Calculated properties

Crystal  Space group  Case  Functional  Remark  Result
NiCr2TiO6  R3  -  PBEsol+DMFT  -  largest long-lived d-shell local moment in the paramagnetic state 2.910 Bohr magnetons; largest instantaneous d-shell moment m_inst 3.056 Bohr magnetons
orthorhombic CaZrO3  -  Mo incorporated on the Ca sublattice (MoCa), 1-in-8 replacement  PBEsol+DMFT  -  largest long-lived d-shell local moment in the paramagnetic state 3.632 Bohr magnetons; largest instantaneous d-shell moment m_inst 3.731 Bohr magnetons
Ni5GeAs2  -  film, in (001) orientation,, ≈11-Å-thick layer, indices in the ordered crystal's lattice basis  PBEsol+DMFT  -  largest long-lived d-shell local moment in the paramagnetic state 0.070 Bohr magnetons; largest instantaneous d-shell moment m_inst 1.001 Bohr magnetons; QP mass enhancement 1.352
D022 VPt3  I4/mmm  -  PBEsol+DMFT  -  largest long-lived d-shell local moment in the paramagnetic state 0.649 Bohr magnetons; largest instantaneous d-shell moment m_inst 1.970 Bohr magnetons
Nb3O2N  P4/mmm  -  PBEsol+DMFT  -  largest long-lived d-shell local moment in the paramagnetic state 0.030 Bohr magnetons; largest instantaneous d-shell moment m_inst 1.583 Bohr magnetons; QP mass enhancement 1.093
RuIr2Si2  P-3m1  -  PBEsol+DMFT  -  largest long-lived d-shell local moment in the paramagnetic state 0.132 Bohr magnetons; largest instantaneous d-shell moment m_inst 1.407 Bohr magnetons; QP mass enhancement 1.097
MnSbTe  P21/c  (001) surface, 5.9 Å film  PBEsol+DMFT  -  largest long-lived d-shell local moment in the paramagnetic state 3.203 Bohr magnetons; largest instantaneous d-shell moment m_inst 3.420 Bohr magnetons
Mg3NiPd2Ga3  P-62m  -  PBEsol+DMFT  -  largest long-lived d-shell local moment in the paramagnetic state 0.013 Bohr magnetons; largest instantaneous d-shell moment m_inst 0.939 Bohr magnetons; QP mass enhancement 1.037
glaserite-type Rb3NaRu2O8  -  -  PBEsol+DMFT  -  largest long-lived d-shell local moment in the paramagnetic state 1.290 Bohr magnetons; largest instantaneous d-shell moment m_inst 1.965 Bohr magnetons
YCoSb2  P4/nmm  neutral Co vacancy (VCo), 32-atom supercell  PBEsol+DMFT  -  largest long-lived d-shell local moment in the paramagnetic state 0.567 Bohr magnetons; largest instantaneous d-shell moment m_inst 1.451 Bohr magnetons
FePt2Ni  P4/mmm  -  PBEsol+DMFT  -  largest long-lived d-shell local moment in the paramagnetic state 2.759 Bohr magnetons; largest instantaneous d-shell moment m_inst 2.937 Bohr magnetons
CrTe3Se8  P-3m1  -  PBEsol+DMFT  -  largest long-lived d-shell local moment in the paramagnetic state 2.849 Bohr magnetons; largest instantaneous d-shell moment m_inst 3.183 Bohr magnetons
FePt5  P4/mmm  (101) surface, 8.0 Å film  PBEsol+DMFT  -  largest long-lived d-shell local moment in the paramagnetic state 2.883 Bohr magnetons; largest instantaneous d-shell moment m_inst 3.038 Bohr magnetons
VHf2TaC4  R-3m  -  PBEsol+DMFT  -  largest long-lived d-shell local moment in the paramagnetic state 0.160 Bohr magnetons; largest instantaneous d-shell moment m_inst 1.744 Bohr magnetons
1T-Li2NiO2  -  -  PBEsol+DMFT  -  largest long-lived d-shell local moment in the paramagnetic state 1.891 Bohr magnetons; largest instantaneous d-shell moment m_inst 1.918 Bohr magnetons
MgCo4Ge6  I-42m  -  PBEsol+DMFT  -  largest long-lived d-shell local moment in the paramagnetic state 0.073 Bohr magnetons; largest instantaneous d-shell moment m_inst 1.335 Bohr magnetons; QP mass enhancement 1.219
HfV2WN2(110) slab  P4mm  film thickness 4.3 Å  PBEsol+DMFT  -  largest long-lived d-shell local moment in the paramagnetic state 0.622 Bohr magnetons; largest instantaneous d-shell moment m_inst 1.964 Bohr magnetons; QP mass enhancement 1.464
Ti4AlN3 MAX phase  -  B incorporated on the N sublattice (BN) (site 2 of 2), 16.7% B doping  PBEsol+DMFT  -  largest long-lived d-shell local moment in the paramagnetic state 0.105 Bohr magnetons; largest instantaneous d-shell moment m_inst 1.553 Bohr magnetons
Fe10SnPb  C2/m  -  PBEsol+DMFT  -  largest long-lived d-shell local moment in the paramagnetic state 2.304 Bohr magnetons; largest instantaneous d-shell moment m_inst 2.581 Bohr magnetons
Mn2FeGe(110) slab  F-43m  film thickness 6.0 Å  PBEsol+DMFT  -  largest long-lived d-shell local moment in the paramagnetic state 3.172 Bohr magnetons; largest instantaneous d-shell moment m_inst 3.401 Bohr magnetons
Mo3VSeTe7  P3m1  Br substituting for Te (site 6 of 7), 1 in 21  PBEsol+DMFT  -  largest long-lived d-shell local moment in the paramagnetic state 0.870 Bohr magnetons; largest instantaneous d-shell moment m_inst 2.079 Bohr magnetons
alpha-As2Te3  -  Cr incorporated on the Te sublattice (CrTe) (site 3 of 3), 1-in-18 replacement  PBEsol+DMFT  -  largest long-lived d-shell local moment in the paramagnetic state 3.782 Bohr magnetons; largest instantaneous d-shell moment m_inst 3.946 Bohr magnetons
MnSb4Se7  C2/m  neutral Sb vacancy (7-fold site), 36-atom cell  PBEsol+DMFT  not the ground state  largest long-lived d-shell local moment in the paramagnetic state 4.632 Bohr magnetons; largest instantaneous d-shell moment m_inst 4.675 Bohr magnetons
ScMnGe(100) slab  P4/nmm  film thickness 9.5 Å  PBEsol+DMFT  -  largest long-lived d-shell local moment in the paramagnetic state 2.953 Bohr magnetons; largest instantaneous d-shell moment m_inst 3.231 Bohr magnetons